Task: estimate the r²SCAN result for a Ga atom (bonded to 4 O; 3.01 Å from the defect) at interstitial H (charge -1; as a hydroxyl; nearest metals Ga at 2.3 Å, Ga at 2.4 Å, Ga at 3.0 Å, Ga at 3.0 Å and Ga at 3.1 Å) in low-density a-InGaZnO4 model with ρ = 5.53 g·cm⁻³ (remark: not checked against measurements; a learned potential made the glass; metals trap two of the electrons, and in HSE06 such forms are almost never as stable as charge +1; includes a lasting rearrangement of the glass; without the cell's charged background, about 0.2 eV higher per unit of positive charge; with the core hole its sign may differ).
Answer: initial-state Ga 1s binding-energy shift (relative to its element's mean in the defect-free film) 0.10 eV and initial-state Ga 1s binding-energy shift (relative to the same atom without the defect) 0.15 eV